First-principles data

BiRb₂Cl₃F₂ (space group P2₁/m) by r2SCAN, of the electrons alone, at long wavelengths -> double refraction 0.273, refractive index n 1.726
beryllium polyphosphate (space group Cc) by r2SCAN, of the electrons alone, at long wavelengths -> double refraction 0.032, refractive index n 1.447
ZnLiNaBr₄ (space group Pna2₁) by r2SCAN, of the electrons alone, at long wavelengths -> double refraction 0.020, refractive index n 1.682
bismuth(III) fluoride (space group P6₃/mmc) by r2SCAN, of the electrons alone, at long wavelengths -> double refraction 0.032, refractive index n 1.911; vs observed: BiF3 (phase not stated): refractive index = 1.74 (at 589 nm)
Zn₂NaKP₂ (space group Pmma) by r2SCAN, of the electrons alone, at long wavelengths -> double refraction 0.773, refractive index n 2.708
lead monosulfide (space group I4₁/amd) by r2SCAN, of the electrons alone -> double refraction 0.610, refractive index n 3.482; vs observed: PbS (Fm-3m): refractive index = 4.19 (at 6000 nm)
Ra2CaCl6 (space group P-62m) by r2SCAN, of the electrons alone -> double refraction 0.023, refractive index n 1.782
Tl4(IO3)I3 (space group Cm) by r2SCAN, of the electrons alone, at long wavelengths -> double refraction 0.113, refractive index n 2.340
BPS4 (space group I222) by r2SCAN, of the electrons alone -> double refraction 0.508, refractive index n 2.077
LiScC₂N₄ (space group C2/m) by HSE06, of the electrons alone, at long wavelengths -> double refraction 0.703, refractive index n 1.958
vanadium dioxide fluoride (space group Pnma) by r2SCAN, of the electrons alone, at long wavelengths -> double refraction 0.422, refractive index n 2.025
InTl₃Cl₄ (space group Pmm2) by r2SCAN, of the electrons alone, at long wavelengths -> double refraction 0.178, refractive index n 2.259
NaMo2P4H (space group P21/m) by r2SCAN, of the electrons alone, at long wavelengths -> double refraction 1.479, refractive index n 4.115
Pb3(CN2)S2 (space group Cmc21) by r2SCAN, of the electrons alone, at long wavelengths -> double refraction 0.355, refractive index n 2.910
strontium diiodide (space group Fm3̄m) by r2SCAN, of the electrons alone, at long wavelengths -> double refraction 0.000, refractive index n 1.912; vs observed: SrI2 (Pbca): refractive index = 2.05 (at 435 nm, Eu-doped)
Bi₂Ba₂K₄O (space group I4/mmm) by r2SCAN, of the electrons alone, at long wavelengths -> double refraction 0.156, refractive index n 2.669
Ga₃AsO₆ (space group P3̄) by r2SCAN, of the electrons alone, at long wavelengths -> double refraction 0.100, refractive index n 1.949
YCaLiN₂ (space group P3m1) by r2SCAN, of the electrons alone, at long wavelengths -> double refraction 0.020, refractive index n 2.513
Bi₂YO₄Cl (space group P4/mmm) by r2SCAN, of the electrons alone -> double refraction 0.142, refractive index n 2.266
AuLiSe (space group Cmme) by r2SCAN, of the electrons alone, at long wavelengths -> double refraction 0.520, refractive index n 2.512
LiAsTe₂ (space group Cc) by r2SCAN, of the electrons alone, at long wavelengths -> double refraction 1.500, refractive index n 4.360
NiNa₂P₂ (space group Cmcm) by r2SCAN, of the electrons alone, at long wavelengths -> double refraction 2.263, refractive index n 3.833
Zn₄NaP₃ (space group P4/mmm) by r2SCAN, of the electrons alone, at long wavelengths -> double refraction 0.407, refractive index n 3.073
thallium bismuth ditelluride (space group R3̄m) by r2SCAN, of the electrons alone -> double refraction 0.279, refractive index n 4.804
Li2IBr (space group P3m1) by r2SCAN, of the electrons alone -> double refraction 0.009, refractive index n 1.767
Zr₂Te₄O₁₁Cl₂ (space group P1̄) by r2SCAN, of the electrons alone, at long wavelengths -> double refraction 0.216, refractive index n 2.093
CuNaCsI₃ (space group Cmcm) by r2SCAN, of the electrons alone -> double refraction 0.065, refractive index n 1.907
BaLaAgCl6 (space group P3) by r2SCAN, of the electrons alone, at long wavelengths -> double refraction 0.025, refractive index n 1.916
elpasolite ScNaK₂F₆ by r2SCAN, of the electrons alone, at long wavelengths -> double refraction 0.000, refractive index n 1.430
K6HgTe4 (space group P63mc) by r2SCAN, of the electrons alone, at long wavelengths -> double refraction 0.056, refractive index n 2.058
thallium tetrafluoroaluminate (space group Cmcm) by HSE06, of the electrons alone, at long wavelengths -> double refraction 0.110, refractive index n 1.572
olivine-type disodium tetrafluoroberyllate by r2SCAN, of the electrons alone, at long wavelengths -> double refraction 0.005, refractive index n 1.323